Computed values

## CdHfN₂ (space group P3m1)
DFT (LDA) results
ΔHf: -1.09 eV atom⁻¹

## KRb₂P (space group Fm3̄m)
DFT-PBEsol results
ΔHf: -0.11 eV atom⁻¹

## V₄I₃Br₅ (space group Cm)
rVV10 results
remark: not the ground state
ΔHf: -0.97 eV atom⁻¹

## BaSrZnN₂ (space group I4mm)
DFT (LDA) results
ΔHf: -0.90 eV atom⁻¹

## YLuV2O8 (space group I-4)
hybrid DFT (HSE06) results
ΔHf: -3.10 eV atom⁻¹

## In₂B₆N₅P₃ (space group P3m1)
hybrid DFT (HSE06) results
ΔHf: 0.01 eV atom⁻¹

## ScPO₄ (scandium(III) phosphate) (space group P2₁/c)
DFT (LDA) results
ΔHf: -2.93 eV atom⁻¹

## Ga4SiGeSe2 (space group I-4)
DFT (r2SCAN) results
ΔHf: -0.33 eV atom⁻¹

## In₃GaAs₂Sb₂ (space group C2/m)
DFT-PBEsol results
ΔHf: -0.01 eV atom⁻¹

## Ag2GeSSe2 (space group Imm2)
DFT (r2SCAN) results
ΔHf: -0.22 eV atom⁻¹

## Ti2NbGeSi5 (space group C2)
DFT (r2SCAN) results
ΔHf: -0.49 eV atom⁻¹

## Co₅Pt (space group Cmmm)
SevenNet-0 (machine-learned potential) results
ΔHf: -0.02 eV atom⁻¹